## Sc2AcRb3Te6 (C2/m, no. 12)
r2SCAN+rVV10 results
occupied Ac 5f band centre relative to the VBM: -2.55 eV
Te 5s electron count per atom (filled states): 1.8
occupied Te 5s band centre relative to the VBM: -9.99 eV
Te 5p electron count per atom (filled states): 4.8
occupied Te 5p band centre relative to the VBM: -1.63 eV

## SrI2 (Pbca)
r2SCAN+rVV10 results
avg. Bader vol. (Sr): 20.7 Å3
avg. Bader vol. (I): 51.4 Å3